Calculated properties

Q: What does PBEsol give for In$_{2}$GaZr (space group I4/mmm)?
A: The C$_{13}$ is 46.82 GPa, the C$_{33}$ is 172.5 GPa, the C$_{44}$ is 66.09 GPa, the polycrystalline Poisson's ratio ν (Hill average) is 0.228, the longitudinal sound velocity v$_{l}$ (polycrystalline) is 4.730 km s⁻¹ and the transverse elastic wave velocity in the polycrystal is 2.808 km s⁻¹.